DFT results

LiScHf2Ge2 [P-4m2], (111) surface by PBE => WF 3.96 eV
TaBO4 [I41/amd] by r2SCAN => self-trapping energy E<sub>ST</sub> of a hole 0.09 eV, depth of the in-gap state of the self-trapped hole 1.01 eV
Ru5Ir3B4 [P-6m2], (0001) surface by RPBE => DFT-RPBE adsorption energy E<sub>ad</sub> of molecularly adsorbed N<sub>2</sub> -0.34 eV
GaNi4Tb [F-43m, cubic] by r2SCAN (remark: 4f moments left out) => net spin moment 0.00 μB/atom
H–Si–Si(O)(O)–OCH<sub>3</sub> surface dimer under −0.5% strain by r2SCAN ΔSCF with a full core hole => O 1s CLS 0.35 eV, Si 2p chemical shift for the left atom 0.50 eV
LaIrGe [P4/nmm] by r2SCAN => ρ<sub>calc</sub> 10.04 g cm⁻³, formation energy with respect to competing phases 70 meV per atom, cohesive energy 5.85 eV per atom, total DOS at the Fermi energy 0.34 per eV per atom
KPdGe [P4/nmm], (001) surface by r2SCAN+rVV10 => surface energy per unit area 0.19 J/m^2
2H-CdI<sub>2</sub> [P-3m1], (01-12) face by r2SCAN+D4 => surface energy per unit area 0.16 J/m^2
Cs<sub>2</sub>Cu(SH)S [C2/m] by HSE06 => calculated electronic band gap 2.46 eV
CoIr<sub>6</sub>Al [Fm-3m] by r2SCAN => μ<sub>0M</sub> 0.00 T, Fermi-level spin polarization magnitude 0.0 %
LiEuPt<sub>2</sub>P<sub>2</sub> [P-3m1], (11-21) face by RPBE => N adsorption energy (RPBE) -0.19 eV
VN on 2.1 nm HfO2 and 0.7 nm SiO2, cap plane with 2 Al and 1 Zr, oxygen plane with 3 vacant, contact plane with 4 vacant, second plane with 1 O by our DFT code (PBE) => Vth 0.435 V, log10 of the gate leakage current density -5.98 A/cm², number of channel carriers per unit area 3.62 10¹²/cm², metal gate EWF 4.64 eV, W<sub>sep</sub> 6.03 J/m^2
IrPtSi [Pnma], (301) face by r2SCAN => WF 5.08 eV
CdTe–ZnTe mixed crystal with 50% ZnTe and P impurities at a density of 10^17.75 cm⁻³ (growth conditions: 1000 °C, anion share 0.2) by VASP (PBEsol) => log10 of the free hole concentration p in cm⁻³ 18.01, log10 of the compensating charge concentration in cm⁻³ 15.23, log10 of the solid solubility limit in atoms/cm³ 20.07, supersaturation expressed as a chemical potential difference -0.929 eV
AlB2-type YB<sub>2</sub> [P6/mmm], (11-20) face by PBE => WF 2.96 eV
HgInGaS<sub>4</sub> [I-4] by G₀W₀@r2SCAN => calculated electronic energy gap E<sub>g</sub> in the G0W0 approximation 2.67 eV [lab value: HgInGaS4 (hexagonal): band gap 2.41 eV]